Task: estimate the rev-vdW-DF2 result for HfTaSnS6 [P3m1].
Answer: computed band gap 0.00 eV

Q: What does B3LYP give for SrCdYTaO6 [F-43m] (on the lattice of SrMgYTaO6)?
A: The computed smallest direct gap is 3.857 eV.

Task: estimate the r2SCAN result for W2Ir3Zn [P4/mmm].
Answer: density of states within about 0.2 eV of the Fermi level 0.434 states/eV per atom

Q: What does PBEsol give for ordered Mo0.5W0.5N2 [P-6m2] (+3% biaxial strain in the (11-20) plane, other dimensions held)?
A: The electron effective mass is 0.51 m_e.

Task: estimate the r2SCAN result for MgMn2B2 [I4/mmm] (remark: doubtful: it relaxed to a cell whose proportions differ from the given one's by over 8%).
Answer: formation energy -0.08 eV/atom

Task: estimate the OFR2 result for Hf4VC2N3 [I4mm].
Answer: formation energy -1.50 eV/atom

Task: estimate the rVV10 result for C7H5P [Pc].
Answer: volume 11.8 Å³/atom

Task: estimate the MS1 result for ZrPd2Cu [I4/mmm].
Answer: density of states within about 0.2 eV of the Fermi level 0.381 states/eV per atom and mean Fermi velocity 5.275 10⁵ m/s

Task: estimate the PBEsol result for magnesium hexafluorostannate [P4/mmm] (P4/mmm order with 67% unlike pairs).
Answer: volume 15.8 Å³/atom

Q: What does PBEsol give for CaCuAsF [P4/nmm] (remark: without LO-TO splitting)?
A: The highest zone-center phonon is 352 cm-1.

Q: What does OFR2 give for TlTaF6 [R-3m]?
A: The electron effective mass is 0.89 m_e.

Task: estimate the vdW-DF-cx result for MnFeSn [Pnma].
Answer: density of states within about 0.4 eV of the Fermi level 0.784 states/eV per atom, spin polarisation near the Fermi level -36.40 % and largest spin moment on one atom 2.654 μB